LDA run on GeSiO4 (Pc), neutral Si-on-Ge antisite, 24-atom cell, from the pure elements (remark: doubtful: it includes the strain energy of another functional's geometry) finished: E_f = -3.6 eV
HSE06 run on TaNb4CN4 (I4mm), neutral N vacancy (site 3 of 4), 50-atom cell, from the pure elements (remark: doubtful: it includes the strain energy of another functional's geometry) finished: E_f = 1.3 eV
HSE06 run on Au1 Cl3 Fr4 (No. 65), neutral Fr monovacancy (V_{Fr}) (next to 1 Au and 5 Cl), supercell size: 32 atoms, reference: pure elements (remark: doubtful: it includes the strain energy of another functional's geometry) finished: E_f = 4.0 eV
r2SCAN+D3(BJ)+SOC run on C3 Hf2 N4 Zr5 (No. 8), neutral C-on-N antisite defect (C_{N}) (site 3 of 4), supercell size: 42 atoms, reference: pure elements (remark: doubtful: it includes the strain energy of another functional's geometry) finished: E_f = 1.5 eV
r²SCAN run on Cu1 Li2 Ni1 O4 (No. 10), neutral O monovacancy (V_{O}) (3-fold site), supercell size: 32 atoms, reference: pure elements finished: E_f = 2.1 eV
rMS-RPBEl run on Al1 C1 Sc2 Zr1 (No. 123), neutral Sc monovacancy (V_{Sc}), supercell size: 30 atoms, reference: pure elements (remark: doubtful: it includes the strain energy of another functional's geometry) finished: E_f = 3.4 eV
MACE-MPA-0 (machine-learned potential) run on Al3 As1 P2 (No. 115), neutral As-on-Al antisite defect (As_{Al}) (site 2 of 4), supercell size: 48 atoms, reference: pure elements finished: E_f = 2.4 eV
AM05 run on Co1 Pt3 Si4 Ti4 (No. 6), neutral Ti-on-Pt antisite defect (Ti_{Pt}) (site 3 of 3), supercell size: 24 atoms, reference: pure elements (remark: doubtful: it includes the strain energy of another functional's geometry) finished: E_f = 1.4 eV
PBEsol run on Cd1 Hg1 S3 Zn1 (No. 25), neutral Zn-on-S antisite defect (Zn_{S}) (next to 1 Cd, 2 Hg and 1 Zn), supercell size: 24 atoms, reference: pure elements finished: E_f = 3.3 eV
N12 run on Ga3 Pt1 Zr2 (No. 194), neutral Zr monovacancy (V_{Zr}), supercell size: 36 atoms, reference: pure elements (remark: doubtful: it includes the strain energy of another functional's geometry) finished: E_f = 2.8 eV
BEEF-vdW run on Au2 Cu1 Sc3 Zn3 (No. 157), neutral Au monovacancy (V_{Au}), supercell size: 27 atoms, reference: pure elements (remark: doubtful: it includes the strain energy of another functional's geometry) finished: E_f = 1.7 eV
r2SCAN+rVV10 run on CaTi2O4-type ferrous chromite, neutral Fe monovacancy (V_{Fe}), supercell size: 42 atoms, reference: pure elements (remark: doubtful: it includes the strain energy of another functional's geometry) finished: E_f = -0.4 eV
PBEsol run on Al1 Lu1 Si1 (No. 63), neutral Al monovacancy (V_{Al}), supercell size: 36 atoms, reference: pure elements finished: E_f = 1.8 eV
r2SCAN+SOC run on Ag3BiTe4 (C2/m), neutral Ag-on-Te antisite (next to 5 Ag and 1 Bi), 24-atom cell, from the pure elements (remark: doubtful: it includes the strain energy of another functional's geometry) finished: E_f = 1.0 eV
PET-OMat-S (machine-learned potential) run on Al6 As5 P1 (No. 115), neutral As monovacancy (V_{As}) (site 1 of 3), supercell size: 48 atoms, reference: pure elements finished: E_f = 3.7 eV
rSCAN run on Mo1 V2 (No. 227), neutral Mo monovacancy (v_{Mo}), 24-atom supercell, Mo-rich conditions (remark: doubtful: it includes the strain energy of another functional's geometry) finished: E_f = 5.4 eV